Calculated properties

β-Si₃N₄ (0001) slab, Si-H coverage 6.0 nm⁻² and NH coverage 6.0 nm⁻², etch step (*N)2(*NH)SiH + HF(g) + NH3(g) → (*N)(*NH)SiHF + *NH + NH3(g) (HF breaking the Si-N back bond (to *N), with NH3 as the proton's relay), 1.50 nm² cell
functional: transition-state theory on rev-vdW-DF2//r²SCAN+rVV10
remark: r2SCAN+rVV10 missed its lab check on barriers
log10 of the rate constant of crossing the barrier in s⁻¹ (from the adsorbed state, 25 °C): -5.9
log10 of the rate constant of crossing the barrier in s⁻¹ (from the adsorbed state, 250 °C): 1.2
log10 of the rate constant of crossing the barrier in s⁻¹ (from the adsorbed state, 600 °C): 5.0

otherwise clean germanium (001)-(2×1) surface, reaction BCl* → B* + Cl* (decomposition of an adsorbed fragment; the group's Cl moves to a surface Ge atom that is two bonds from its site) bridging the two atoms of one dimer (Ge and Ge), 2.56 nm² cell
functional: transition-state theory on r²SCAN+rVV10
remark: this method missed its lab check on barriers
log10 of the rate constant of crossing the barrier in s⁻¹ (300 °C): 1.6
log10 of the rate constant of crossing the barrier in s⁻¹ (400 °C): 3.3
log10 of the rate constant of crossing the barrier in s⁻¹ (500 °C): 4.5